formula; symmetry; case; method; remark; result
Sr2Pd; Pnma; -; r²SCAN+SOC; -; N(E) within ~0.4 eV of EF 0.526 states/eV per atom
Cd2Zn2Hg2S5Te; #1; -; HSE; -; calculated bandgap 1.65 eV
Hf2CuZn6; #164; -; r²SCAN+D3(BJ)-ATM+SOC; doubtful: it includes the strain energy of another functional's geometry; E_f -0.17 eV per atom
BaZn2AlGe(100); #107; 6.7 Å film; r²SCAN; -; N(E) within ~0.2 eV of EF 0.392 states/eV per atom
CoNiCu3(110); #107; 7.0 Å film; r²SCAN+rVV10; -; vacuum work function 4.64 eV
LiAuS2(110); #12; 12.6 Å film; HSEsol; -; calculated bandgap 1.49 eV
SrHgO2; #166; V_Hg× center, 28-atom cell; GGA-PBEsol; -; "net spin magnetization integrated over the cell 2 μ_B; maximum local spin moment 0.655 μ_B"
Ba2ZnO3; C2/c; Fe substituting for Zn, 1 in 4; r²SCAN+rVV10; -; substitution energy 0.74 eV
Sc5SiTe4; #87; -; r²SCAN; -; "cell parameter a 9.244 angstrom; c lattice constant 5.774 angstrom; theoretical density 5.137 g cm⁻³; average nearest-neighbor distance 2.754 angstrom; shortest nearest-neighbor distance 2.603 angstrom"
ordered Sc0.5Ga0.5N(10-10); #166; 5.4 Å film; r²SCAN; -; surface energy γ 1.64 J/m^2
KCuTe; #187; V_Cu× center, 24-atom cell; DFT-LDA; doubtful; "net spin magnetization integrated over the cell 0.002 μ_B; maximum local spin moment 0.000 μ_B"
Mg2Pt4Pd2B(101); #139; 13.9 Å film; r²SCAN; doubtful; N(E) within ~0.2 eV of EF 0.449 states/eV per atom
CeSi2(110); #141; 10.0 Å film; BEEF-vdW; doubtful: the average over energy may be far from the value at the Fermi level itself, and can even change the other way; N(E) within ~0.2 eV of EF 2.251 states/eV per atom
Cu3Au-type Pt3Sn(111); -; 4.6 Å film; WC; -; N(E) within ~0.2 eV of EF 1.040 states/eV per atom
In3BAs2Sb2; P1; Ge substituting for In (site 1 of 3), 1 in 12; HSE; doubtful: it includes the strain energy of another functional's geometry; substitution energy 1.37 eV
Hf3Se(110); #63; 10.1 Å film; HSE; -; calculated bandgap 0.00 eV
Cs4PtO4; #12; -; MACE-MPA-0 (machine-learned potential); -; atomic volume 26.1 Å^3/atom
Zr2CoNiSb2; I-42d; (110) surface, 6.4 Å film; HSE; -; calculated bandgap 0.00 eV
Mg4Pt2PdAg; R-3m; (11-20) surface, 9.0 Å film; HSE; -; calculated bandgap 0.00 eV
RuTlF6; R-3; -; GGA-PBEsol; -; maximum local spin moment 1.716 μ_B
YCuO3; Pbcm; Zn substituting for Cu, 1 in 8; DD-r²SCANH; -; "calculated maximum bandgap in the neighbourhood of the Fermi energy 1.715 eV; calculated energy gap between occupied and unoccupied states 1.715 eV; net spin magnetization integrated over the cell 1 μ_B; maximum local spin moment 0.245 μ_B"
PdNiCu4; -; (110)-oriented slab, about 9 Å thick, with Ag for the outermost Cu; HSE; -; vacuum work function 4.55 eV
Y2CoZn; #123; Co_Zn× center, 32-atom cell, from the pure elements; GGA-PBEsol; -; formation enthalpy 0.77 eV
Hf2PtSe4Te2; -; Te_Se× center (site 2 of 4) in a sheet, 27-atom cell, from the pure elements; WC; doubtful: it includes the strain energy of another functional's geometry; formation enthalpy 0.77 eV